Simulation summary

At the PET-MAD-S 1.6+D3(BJ) (machine-learned potential) level, K4H4Te3S in No. 1 (remark: doubtful) shows an energy of mixing from KHTe and KHS in the P1 structure of 11.15 meV/atom.
At the PBEsol level, SrCa2Sb2 in P-3m1 shows a hole mass (harmonic mean over directions) of 0.410 m_e, a shear modulus (Hill average) of 17.17 GPa, a Young's modulus (Hill average) of 43.83 GPa, an elastic constant C11 of 59.90 GPa and an elastic constant C12 of 27.14 GPa.
According to HSE06, CoNiAs in P4/nmm has a volume of 12.0 Å³/atom.
At the vdW-DF-cx level, Ga2AlB2N5 in No. 160 shows a computed smallest direct gap of 2.992 eV.
According to PBEsol, Rh3Zn intermetallic in No. 123 has a formation energy of -0.14 eV/atom.
At the r²SCAN level, CaAg2SiSe3S in No. 1 shows a volume of 23.8 Å³/atom.
According to r²SCAN, Cu2CdHfSe2Te2 in No. 42 ((001)-plane biaxial strain: +1%, cell clamped out of plane) (remark: doubtful) has a static dielectric constant of 12.1.
At the PBEsol level, Hf2NbPt in Fm-3m shows an elastic Debye temperature of 274.9 K.
At the r2SCAN+D3(BJ) level, Sc2AsPS8 in No. 1 shows a density of 2.811 g/cm³, a mean distance to the nearest neighbour of 2.174 Å, a lattice constant a of 6.290 Å, a lattice constant b of 6.508 Å, a lattice constant c of 6.649 Å and a mean distance from P to its 4 nearest neighbours of 2.046 Å.
At the r²SCAN level, Ba4SnSiO8 in No. 6 shows a formation energy of -2.77 eV/atom.
According to r²SCAN, Cd5SSe2Te2 in No. 160 (remark: doubtful) has a lattice thermal conductivity along the c axis at 300 K of 3.652 W/(m K).
At the PET-OMAD-S (machine-learned potential) level, TaMo3CN in No. 44 shows a lowest optical phonon at the zone centre (negative if imaginary) of 130.8 cm⁻¹.
According to HSE06, Sr2NH in No. 164 has a lowest optical phonon at the zone centre (negative if imaginary) of 110.7 cm⁻¹.
At the r²SCAN level, Pb2CdS2Se in No. 8 (+1% equibiaxial strain in (001)) shows a lattice constant a of 17.90 Å, a lattice constant b of 4.300 Å, a lattice constant c of 4.370 Å, a density of 6.822 g/cm³, a mean distance to the nearest neighbour of 2.679 Å and a shortest distance from Pb to its first shell of neighbours of 2.760 Å.
At the r²SCAN level, Cs2Na2SIBr in No. 107 shows a density of 3.261 g/cm³, a mean distance to the nearest neighbour of 3.144 Å, a lattice constant a of 5.318 Å, a lattice constant c of 19.83 Å and a mean distance from the S site to its 6 nearest neighbours of 2.885 Å.
At the revTPSS level, Mo2TiTe6 in C2/m (remark: doubtful: it includes the strain energy of another functional's geometry) shows a formation energy of -0.38 eV/atom.